Crystal; Symmetry; Case; Functional; Remark; Result
monoclinic InAlCl6; C2; -0.5% (001) biaxial strain; M06-SX; -; computed minimum vertical band gap 5.853 eV
tetragonal CoMn2Ni; P4/mmm; fixed CoPt2Ni cell; SevenNet-l3i5 (machine-learned potential); without LO-TO splitting; top zone-centre optical mode 210 cm⁻¹
rhombohedral TiNbMoP3; R3; -; HSE; -; DOS within ~0.2 eV of E_F 0.119 states/eV per atom
rhombohedral Al5As2Bi3; R3m; fixed Al5As2Sb3 cell; evGW@r2SCAN; -; computed band gap 0.88 eV
monoclinic Mg6Zn3Cd; Cm; -; r²SCAN; doubtful: the cell and its end members may not have kept one structure; energy of mixing ΔE_mix (reference states: Mg3Zn2 and Mg3Cd2, both in space group Immm) 6.989 meV per atom
ZrTa2TiB4; Pmm2; -; TPSS; -; enthalpy of formation -0.83 eV/atom
WTiSi4; P4/nmm; -; HSE; -; DOS within ~0.4 eV of E_F 0.272 states/eV per atom
tetragonal MgK2ZnH5F; I4mm; -; GGA-PBEsol; -; "speed of sound (shear waves, polycrystal) 3.096 km s⁻¹; elastic-constant Debye temperature T_D 444.7 K"
trigonal Nb2PtS4Se2; P3m1; -; rVV10; -; lowest zone-center optical phonon frequency (negative if imaginary) 23.46 cm⁻¹
triclinic Ba2IrBiO6; P-1; -; LDA; -; net magnetization 0.19 μB per atom
monoclinic Sr5CaAg4Zn2; C2/m; at p = 8 GPa; HSE; -; DOS within ~0.4 eV of E_F 0.605 states/eV per atom
cubic ZrCuAuZn; F-43m; -; HSEsol; -; "DOS within ~0.2 eV of E_F 0.268 states/eV per atom; ⟨v_F⟩ 6.110 10⁵ m/s"